Simulation summary

Calculations on Ni (nickel) with rVV10 yield a longitudinal speed of sound of 6.07 km/s, a transverse speed of sound of 3.26 km/s and a Debye temperature of 481 K. When it is measured, the longitudinal speed of sound is 5.6 km/s (isotropic), the transverse speed of sound is 2.96 km/s (polycrystal, 293 K) and the Debye temperature is 375 K (coarse-grained).
With r2SCAN+D4, we obtain for cubic perovskite barium iridate a longitudinal speed of sound of 5.43 km/s, a transverse speed of sound of 2.83 km/s and a Debye temperature of 401 K. In experiments on BaIrO3 (3C), the Debye temperature is 335 K (calorimetric, low-temperature specific heat).